Simulation summary

LDA gives the (110) surface of BaCaZn (P4/nmm) (10.9 Å film) a calculated band gap of 0.0 eV. mBEEF gives a neutral Si monovacancy (9-fold site) in MgScPt4Si2 (#38) (24-atom simulation cell) a density of states within about 0.4 eV of the Fermi level of 0.340 states/eV per atom. HSE06 gives Pb6Sn2TeS3Se4 (#8) a calculated band gap of 0.7 eV. PBEsol predicts that a Bi-for-Sb substitution in BaLaPd2Sb2 (#164) (on 1 of 8 sublattice sites) (remark: doubtful) has a density of states within about 0.4 eV of the Fermi level of 0.518 states/eV per atom. AM05 gives Sn substituting for Ge in ScNi9Ge2 (P4/mmm) (1 in 8) a density of states within about 0.4 eV of the Fermi level of 0.821 states/eV per atom. PBEsol predicts that a C-for-S substitution (site 3 of 3) in hexagonal Ga2S3 (on 1 of 18 sublattice sites) has a net spin moment of the cell of 2 μB and a largest spin moment on one atom of 1.037 μB. PBEsol gives a RuRh4Al5(110) slab (#123) (slab thickness = 6.3 Å) a calculated band gap of 0.0 eV. r2SCAN+rVV10 predicts that Bi substituting for Mg in Mg2Sc3MnS8 (R-3m) (1 in 4) has a density of states within about 0.4 eV of the Fermi level of 0.129 states/eV per atom, a spin polarisation near the Fermi level of 97.06 %, a net spin moment of the cell of 9 μB and a largest spin moment on one atom of 4.359 μB. EAM (force field) predicts that an AgCu7(110) slab (#123) (slab thickness = 3.7 Å) has a surface energy of 1.3 J/m2. LAK gives ordered Sc3Te0.5Se0.5 (#38) (remark: doubtful: it includes the strain energy of another functional's geometry) an energy of mixing from Sc3Se and Sc3Te in the Cmcm structure of 6.622 meV/atom. PBEsol+DMFT gives Hf2CoAl3 (#194) a largest lasting moment of a d shell in the paramagnet of 0.403 μB and a largest instantaneous moment of a d shell of 1.457 μB. WC predicts that an In-for-Sn substitution in ZnSnPSb (#24) (on 1 of 8 sublattice sites) (remark: doubtful: it includes the strain energy of another functional's geometry) has a substitution energy of -0.1 eV.